{"formula": "Tl2YAuTe3", "sg": "P21/m, No. 11", "xc": "r²SCAN+rVV10", "net moment [μB/atom]": 0.0}
{"formula": "HoScS2", "sg": "R-3m, No. 166", "xc": "GGA-PBE", "remark": "4f moments left out", "net moment [μB/atom]": 0.0}
{"formula": "Cs2PtI4", "sg": "P4/mmm", "xc": "r²SCAN", "net moment [μB/atom]": 0.0}
{"formula": "ordered SrSb0.5As0.5", "sg": "P31m, No. 157", "xc": "r²SCAN", "net moment [μB/atom]": 0.0}
{"formula": "Li4CoNiN2", "sg": "P6/mmm, No. 191", "xc": "r²SCAN", "net moment [μB/atom]": 0.0}
{"formula": "Cu6GaGe", "sg": "Pmm2, No. 25", "xc": "r²SCAN", "net moment [μB/atom]": 0.0}
{"formula": "Nb2F9", "sg": "C2, No. 5", "xc": "r²SCAN", "net moment [μB/atom]": 0.0}
{"formula": "Mn3IrH", "sg": "Pmm2, No. 25", "xc": "r²SCAN", "net moment [μB/atom]": 0.0}
{"formula": "CaSO4", "sg": "I41/a", "xc": "HSE", "net moment [μB/atom]": 0.0}
{"formula": "Cs2As3", "sg": "Fmmm, No. 69", "xc": "r²SCAN+rVV10", "net moment [μB/atom]": 0.0}
{"formula": "RbCd2Zn2Sb3", "sg": "P4mm, No. 99", "xc": "r²SCAN+rVV10", "net moment [μB/atom]": 0.0}
{"formula": "elpasolite Cs2NaTmF6", "xc": "GGA-PBE", "remark": "4f moments left out", "net moment [μB/atom]": 0.0}